Calculations on a Ga atom (bonded to 5 O at 1.87 to 2.21 Å) in melt-quenched amorphous InGaZnO4 (quench rate 270 K/ps) (pristine, quenched model 4) with HSE06 on r2SCAN geometries (remark: such values missed their lab check; a learned potential made the glass) yield a quadrupole coupling C_Q of ⁷¹Ga of -25.1 MHz.

Calculations on a Ga atom (bonded to 5 O at 1.87 to 2.04 Å) (the lower in coupling of 2 such) in amorphous mixed oxide of indium, gallium and zinc in the atomic proportions 1:4:1 (pristine, quenched model 1) with HSE06 on r2SCAN geometries (remark: such values missed their lab check; a learned potential made the glass) yield a quadrupole coupling C_Q of ⁷¹Ga of -14.4 MHz.